DFT results

formula & symmetry & case & functional & result \\
\hline
P$_4$Pa$_3$ & #220 & neutral interstitial H (H$_{\mathrm{i}}$), 28 atoms/cell & HISS & density of states within about 0.4 eV of the Fermi level 0.646 states/eV per atom \\
Cd$_5$HgMg$_2$S$_8$ & #42 & - & vdW-DF2 & hole mass (harmonic mean over directions) 0.330 m_e; energy of mixing from MgCd3S4 and MgHg3S4 in the P-4m2 structure 0.601 meV/atom \\